DFT results

* barium bromate (space group Cm, monoclinic): HSE theoretical smallest direct gap 5.34 eV
* Ra2LaI2Br5 (space group P2_1/m, monoclinic): r2SCAN+rVV10 cell volume per atom 36 Å³/atom